Calculated properties

According to DFT (r2SCAN), GdCuSn (space group P63mc) has an occupation n_5s per Sn atom of 1.4, a band center ε_5s − E_F of occupied Sn states of -7.85 eV, an occupation n_5p per Sn atom of 3.2 and a band center ε_5p − E_F of occupied Sn states of -2.51 eV.